DFT results

WCu2Se5 in C2/m, monoclinic | PBEsol+DMFT | largest local d moment surviving at long times in the paramagnet: 0.012 Bohr magnetons | max. instantaneous d moment: 0.312 Bohr magnetons | quasiparticle mass renormalisation: 1.001
ordered Hf0.5Zr0.5NiSi2 in P4mm, tetragonal, at a pressure of 6 GPa | PBEsol+DMFT | largest local d moment surviving at long times in the paramagnet: 0.089 Bohr magnetons | max. instantaneous d moment: 0.989 Bohr magnetons | quasiparticle mass renormalisation: 1.142
NiPtF2 in R-3m, rhombohedral | PBEsol+DMFT | largest local d moment surviving at long times in the paramagnet: 1.925 Bohr magnetons | max. instantaneous d moment: 1.944 Bohr magnetons
D019 trititanium aluminide | PBEsol+DMFT | largest local d moment surviving at long times in the paramagnet: 0.161 Bohr magnetons | max. instantaneous d moment: 1.672 Bohr magnetons | quasiparticle mass renormalisation: 1.227
V3TaHf2C4 in P-3m1, trigonal, keeping the Ti2TaV3C4 lattice | PBEsol+DMFT | largest local d moment surviving at long times in the paramagnet: 0.586 Bohr magnetons | max. instantaneous d moment: 1.851 Bohr magnetons | quasiparticle mass renormalisation: 1.574
Al5NiMn4 in P4/mmm, tetragonal | PBEsol+DMFT | largest local d moment surviving at long times in the paramagnet: 2.255 Bohr magnetons | max. instantaneous d moment: 2.755 Bohr magnetons
Al2Cr5CN2 in R-3m, rhombohedral | PBEsol+DMFT (remark: not the ground state) | largest local d moment surviving at long times in the paramagnet: 2.621 Bohr magnetons | max. instantaneous d moment: 2.947 Bohr magnetons
In3VO7 in R3m, -1% biaxial strain in the (0001) plane | PBEsol+DMFT | largest local d moment surviving at long times in the paramagnet: 0.000 Bohr magnetons | max. instantaneous d moment: 1.472 Bohr magnetons
V2NbCr3N6 in P3m1, trigonal | PBEsol+DMFT | largest local d moment surviving at long times in the paramagnet: 2.212 Bohr magnetons | max. instantaneous d moment: 2.658 Bohr magnetons
Ag3Au4Pd in I4/mmm, tetragonal, +2.4% biaxial strain parallel to (001), zero out-of-plane strain | PBEsol+DMFT | largest local d moment surviving at long times in the paramagnet: 0.006 Bohr magnetons | max. instantaneous d moment: 0.590 Bohr magnetons | quasiparticle mass renormalisation: 1.006
Ni2Co in C2/m, monoclinic, uniaxially strained by -1% along [010] | PBEsol+DMFT | largest local d moment surviving at long times in the paramagnet: 1.058 Bohr magnetons | max. instantaneous d moment: 1.684 Bohr magnetons | quasiparticle mass renormalisation: 2.437
Heusler GaFeCo2 | PBEsol+DMFT | largest local d moment surviving at long times in the paramagnet: 2.600 Bohr magnetons | max. instantaneous d moment: 2.801 Bohr magnetons
ZrV4S10 in P-3m1, trigonal | PBEsol+DMFT | largest local d moment surviving at long times in the paramagnet: 0.634 Bohr magnetons | max. instantaneous d moment: 1.868 Bohr magnetons | quasiparticle mass renormalisation: 1.569
Al5Co2Ta in I4/mmm, tetragonal, at a pressure of 6 GPa | PBEsol+DMFT | largest local d moment surviving at long times in the paramagnet: 0.076 Bohr magnetons | max. instantaneous d moment: 1.290 Bohr magnetons | quasiparticle mass renormalisation: 1.271
V3SnGe5 in C2 | PBEsol+DMFT | largest local d moment surviving at long times in the paramagnet: 0.363 Bohr magnetons | max. instantaneous d moment: 1.950 Bohr magnetons | quasiparticle mass renormalisation: 1.339
VMgF6 in P4/mmm, tetragonal, ordered P4/mmm structure with 67% unlike-atom pairs | PBEsol+DMFT | largest local d moment surviving at long times in the paramagnet: 0.980 Bohr magnetons | max. instantaneous d moment: 1.385 Bohr magnetons
Co4NbTi in F-43m, cubic | PBEsol+DMFT | largest local d moment surviving at long times in the paramagnet: 0.270 Bohr magnetons | max. instantaneous d moment: 1.769 Bohr magnetons | quasiparticle mass renormalisation: 1.430
V2Sc in P6/mmm, hexagonal, (0001) plane strained biaxially by +3% | PBEsol+DMFT | largest local d moment surviving at long times in the paramagnet: 0.407 Bohr magnetons | max. instantaneous d moment: 2.030 Bohr magnetons | quasiparticle mass renormalisation: 1.386
Y5ScFe2O2 in Amm2 | PBEsol+DMFT | largest local d moment surviving at long times in the paramagnet: 0.520 Bohr magnetons | max. instantaneous d moment: 1.885 Bohr magnetons | quasiparticle mass renormalisation: 1.279
AlIrTiCa in P4/nmm, tetragonal | PBEsol+DMFT | largest local d moment surviving at long times in the paramagnet: 0.078 Bohr magnetons | max. instantaneous d moment: 1.638 Bohr magnetons | quasiparticle mass renormalisation: 1.083
MnCa2S3 in C2/m, monoclinic | PBEsol+DMFT | largest local d moment surviving at long times in the paramagnet: 4.784 Bohr magnetons | max. instantaneous d moment: 4.806 Bohr magnetons
Ni3Ga in I4/mmm | PBEsol+DMFT | largest local d moment surviving at long times in the paramagnet: 0.210 Bohr magnetons | max. instantaneous d moment: 1.018 Bohr magnetons | quasiparticle mass renormalisation: 1.681
SrMnSn in P4/nmm, at 0.5 GPa | PBEsol+DMFT | largest local d moment surviving at long times in the paramagnet: 4.691 Bohr magnetons | max. instantaneous d moment: 4.728 Bohr magnetons
MgTi2O4 in Fd-3m, -1.2% biaxial strain in the (111) plane | PBEsol+DMFT | largest local d moment surviving at long times in the paramagnet: 0.620 Bohr magnetons | max. instantaneous d moment: 1.435 Bohr magnetons | quasiparticle mass renormalisation: 1.751
FeCl2F6 in R-3, rhombohedral, at a pressure of 3 GPa | PBEsol+DMFT | largest local d moment surviving at long times in the paramagnet: 2.937 Bohr magnetons | max. instantaneous d moment: 3.147 Bohr magnetons
PdZrMoSe6 in P3m1 | PBEsol+DMFT | largest local d moment surviving at long times in the paramagnet: 0.445 Bohr magnetons | max. instantaneous d moment: 1.948 Bohr magnetons | quasiparticle mass renormalisation: 1.268
Ti2Ag in Fmmm | PBEsol+DMFT | largest local d moment surviving at long times in the paramagnet: 0.088 Bohr magnetons | max. instantaneous d moment: 1.678 Bohr magnetons | quasiparticle mass renormalisation: 1.178
cubic perovskite NbSrO3 in Pm-3m, cubic, at a pressure of 10 GPa | PBEsol+DMFT | largest local d moment surviving at long times in the paramagnet: 0.147 Bohr magnetons | max. instantaneous d moment: 1.489 Bohr magnetons | quasiparticle mass renormalisation: 1.185
NbTl2CsSe4 in I-42m, tetragonal | PBEsol+DMFT | largest local d moment surviving at long times in the paramagnet: 0.000 Bohr magnetons | max. instantaneous d moment: 1.672 Bohr magnetons
AlRh2Nd2 in Immm, orthorhombic, at a pressure of 5 GPa | PBEsol+DMFT | largest local d moment surviving at long times in the paramagnet: 0.042 Bohr magnetons | max. instantaneous d moment: 1.174 Bohr magnetons | quasiparticle mass renormalisation: 1.031
VCo2Sn in Fm-3m | PBEsol+DMFT | largest local d moment surviving at long times in the paramagnet: 0.656 Bohr magnetons | max. instantaneous d moment: 1.970 Bohr magnetons | quasiparticle mass renormalisation: 2.105
Au2V in Cmcm, orthorhombic, uniaxially strained by -3% along [100] | PBEsol+DMFT | largest local d moment surviving at long times in the paramagnet: 2.136 Bohr magnetons | max. instantaneous d moment: 2.697 Bohr magnetons